Simulation summary

[TM] Pb4CdS5 (I4/m), (001) surface, 11.7 Å film (remark: doubtful: it includes the strain energy of another functional's geometry): surface energy = 0.25 J/m²